Computed values

r2SCAN+SOC run on BaTiV₂O₈ (P3̄m1) finished: calculated smallest direct gap = 2.647 eV
HSE06 run on SrBi₂SnO₆ (R3), -2.4% biaxial strain parallel to (101̄0) finished: calculated smallest direct gap = 4.337 eV, energy relative to the unstrained cell = -14.85 meV/atom, mean in-plane stress, positive in tension = -0.603 GPa
evGW0@r2SCAN run on α-mercurous molybdate finished: calculated smallest direct gap = 3.178 eV
PBEsol run on ordered KTa₀.₇₅Nb₀.₂₅O₃ (Im3̄m), +2% biaxial strain parallel to (111) finished: calculated smallest direct gap = 1.824 eV